Computed values

Within LDA, YTaBr7Cl (P1, no. 1) ((100) in-plane biaxial strain of +1.2%) is found to have an effective mass of electrons of 1.43 mₑ.
AlB7As8 (Pmm2, no. 25) was studied in r2SCAN+D4, where its effective mass of electrons equals 0.33 mₑ.